First-principles data

We ran HSE12s on Rh2CuAl2 [P3m1] and found that its calculated E_gap is 0.00 eV. When Y2O2IBr [C2/m] is calculated with HSE06+D3(BJ), the conduction-band effective mass is 1.00 m_e. When Ba2GaO3Cl [P4/nmm] is calculated with WC (remark: doubtful: it includes the strain energy of another functional's geometry), the E_form is -2.62 eV per atom. We ran LDA on ZnZr₃Ti₂ [P4/mmm] and found that its near-Fermi-level density of states (DOS, window half-width ≈ 0.2 eV) is 1.219 states/eV per atom. We ran PBEsol+D3(BJ) on AgBC4P3N [R3m] (remark: doubtful) and found that its conduction-band effective mass is 1.79 m_e. When BaTa₂F₆ [P-31m] is calculated with r²SCAN+D3(BJ)-ATM, the conduction-band effective mass is 0.24 m_e. We ran r2SCAN on BeCdGe2P4 [I-4] (remark: doubtful) and found that its lattice thermal conductivity in the c direction at 300 K is 19.35 W/mK. We ran PBEsol on NaSbSe₂ [R-3m] ((11-20) plane strained biaxially by +1.5%, remaining dimensions unchanged) and found that its E_strain is 3.123 meV per atom and its direction-averaged in-plane stress σip (positive for tension) is 1.269 GPa.